| formula | symmetry | theory | remark | result |
|---|---|---|---|---|
| ScMgCuP2 | P3m1 | r²SCAN | - | calculated Eg 0.00 eV |
| Na4CaMo2S6 | C2 | r²SCAN | - | calculated minimum direct band gap 1.48 eV |
| LaAuSe2 | P2/c | GGA-PBEsol | - | calculated Eg 0.00 eV |
| SrZnB2O5 | Ima2 | GGA-PBE | - | mean atomic volume 12.2 Å³ per atom |
| LuSc3S6 | C2/m | r²SCAN | - | magnetic moment per atom 0.00 Bohr magnetons per atom |
| NeCoF3 | I4/mcm | r2SCAN+U | - | magnetic moment per atom 0.00 Bohr magnetons per atom |
| Cs2GeSe4 | C2/m | HSE | - | calculated minimum direct band gap 2.74 eV |
| RbK2Pd2Au5 | Cmmm | r²SCAN | - | mean atomic volume 26.2 Å³ per atom |
| Bi2GeTe4 | R-3m | HSE06 with spin-orbit coupling | - | HSE06 band gap including spin–orbit coupling 0.08 eV; E_inv (HSE06, negative for inverted bands) 0.08 eV |
| CoMn3O4 | Pm | r2SCAN+U | the magnetic order is undecided | largest local moment 4.01 μ_B; magnetisation μ0M 0.23 T; energy of the lowest non-ferromagnetic order relative to the ferromagnetic state -128 meV per magnetic atom |
| zincblende BeS | - | r²SCAN | - | magnetic moment per atom 0.00 Bohr magnetons per atom |
| Rb6PtS2 | Immm | r2SCAN+rVV10 | - | mean atomic volume 38.4 Å³ per atom |
| AgTi3Te6 | P-31m | r2SCAN+rVV10 | - | volumetric mass density 6.32 g/cc; energy above the lowest-energy combination of other phases 40 meV atom⁻¹; atomization energy per atom 4.00 eV/atom; DOS at the Fermi level 0.46 per eV per atom |
| FeCrVO7 | P1 | r2SCAN+U | - | heat of formation -1.85 eV/atom |
| KLuP2S6 | Fdd2 | r²SCAN | - | mean atomic volume 29.6 Å³ per atom |
| skutterudite SrRu4Sb12 | - | r²SCAN | - | magnetic moment per atom 0.00 Bohr magnetons per atom |